Simulation summary

- Zn lattice-matched in-plane to an Pd(100) substrate: r2SCAN+rVV10 (remark: this method missed its lab check on wetting; the slab's magnetism may be an artefact) energy per atom to add monolayer 1 from the unstrained bulk metal (negative if it wets) -1.06 eV, energy per atom to add monolayer 2 from the unstrained bulk metal 0.06 eV, change in surface energy from the first monolayer, against the bulk metal -2.25 J/m², binding energy per atom of the first monolayer against free atoms (positive if bound) 2.75 eV, energy per atom to bury the first monolayer under the substrate's top layer -0.33 eV
- rhombohedral Cl1 H1 Sc1 (R3̄m), r2SCAN-relaxed structure: r2SCAN meta-GGA (remark: without dispersion, so weakly bound layers or chains may lie too far apart) mean Fermi velocity 2.55 ×10⁵ m/s